Calculated properties

With r2SCAN, we obtain for a N dopant on an O site in monoclinic Ga$_2$O$_3$ (3-fold O site with 2 tetrahedral Ga neighbors, q = -1) a radial distance R of the 2 nearest Ga atoms from N of 1.81 Å, a N–Ga stretching force constant for the 2 nearest Ga neighbors of 18.8 eV/Å², a N–Ga distance (3rd nearest Ga atom) of 1.85 Å and a spring constant for stretching between nitrogen and the 3rd closest gallium atom of 14.9 eV/Å².
With PBEsol, we obtain for a N dopant on a P site in zincblende GaP (F$\bar{4}$3m, #216) (uncharged) a radial distance R of the 4 nearest Ga atoms from N of 2.07 Å and a N–Ga stretching force constant for the 4 nearest Ga neighbors of 4.4 eV/Å².